DFT results

With r2SCAN+rVV10, we obtain for SrZnOS (space group P63mc) a ΔE<sub>f</sub> of -2.08 eV per atom.

Calculations on Pd<sub>2</sub>BaSi<sub>2</sub> (space group P4/nmm, tetragonal) with r2SCAN meta-GGA yield a ΔE<sub>f</sub> of -0.66 eV per atom.

With r2SCAN+rVV10, we obtain for Bi<sub>4</sub>TeSe<sub>5</sub> (space group P2/m, monoclinic) a ΔE<sub>f</sub> of -0.38 eV per atom.

With r2SCAN meta-GGA, we obtain for corundum-type indium sesquioxide (space group R-3c, rhombohedral) a ΔE<sub>f</sub> of -1.83 eV per atom. Measurements on it find a formation enthalpy of -925.92 kJ/mol (α, 298 K).

Calculations on BiCrO3 (space group Pnma) with HSE06 hybrid DFT yield a ΔE<sub>f</sub> of -1.69 eV per atom.

Calculations on ZnCd<sub>2</sub>MgSe<sub>4</sub> (space group I-4, tetragonal) with r2SCAN meta-GGA yield a ΔE<sub>f</sub> of -0.96 eV per atom.

Calculations on Hf<sub>2</sub>LaN<sub>4</sub> (space group Pnma, orthorhombic) with r2SCAN meta-GGA yield a ΔE<sub>f</sub> of -1.59 eV per atom.

With SCAN, we obtain for Ru<sub>7</sub>Sr<sub>4</sub>Sb<sub>8</sub> (space group C2/m, monoclinic) a ΔE<sub>f</sub> of -0.54 eV per atom.

With HSEsol, we obtain for MgCaSrLi<sub>2</sub>SiN<sub>4</sub> (space group P2<sub>1</sub>/m, monoclinic) a ΔE<sub>f</sub> of -0.98 eV per atom.

With r2SCAN meta-GGA, we obtain for ScHfTi2N4 (space group R-3m) a ΔE<sub>f</sub> of -1.98 eV per atom.

Calculations on Bi<sub>3</sub>La<sub>2</sub>Ba<sub>2</sub> (space group I2<sub>1</sub>3, cubic) with r2SCAN+rVV10 yield a ΔE<sub>f</sub> of -1.17 eV per atom.

With r2SCAN meta-GGA, we obtain for Hf<sub>2</sub>HgLuN<sub>2</sub> (space group P6<sub>3</sub>/mmc, hexagonal) a ΔE<sub>f</sub> of -1.39 eV per atom.

Calculations on C3H6B5P5O20 (space group P21) with HSEsol yield a ΔE<sub>f</sub> of -1.95 eV per atom.

With r2SCAN meta-GGA, we obtain for Sr3In (space group Fm-3m) a ΔE<sub>f</sub> of -0.19 eV per atom.

Calculations on Li2RuAl (space group F-43m) with r2SCAN meta-GGA yield a ΔE<sub>f</sub> of -0.15 eV per atom.

Calculations on Ba6RuO8 (space group I4/mmm) with r2SCAN meta-GGA yield a ΔE<sub>f</sub> of -2.54 eV per atom.